diamond cubic Si (#227), complex formed by a substitutional Au impurity and Na at an interstitial site, charge -1, spin 1/2, about C1 symmetry, nucleus: Na with 9 Si at 2.52 to 2.78 Å and 1 Au at 2.57 Å, part of the defect, 2.77 Å from the atom with the most spin; r2SCAN on HSE06 geometries (remark: the isotropic part lacks core polarization); ²³Na Fermi contact term: -1.18 MHz; b(²³Na) [A∥ = a + 2b]: 1.44 MHz